DFT results

ordered In₀.₅Ga₁.₅O₃ (Cm, #8) (at 600 K) was studied in DFT (r2SCAN), where its lattice thermal conductivity along the a axis equals 1.9 W/(m K), its κph ∥ b equals 3.0 W/(m K) and its LTC along the c-axis equals 1.4 W/(m K).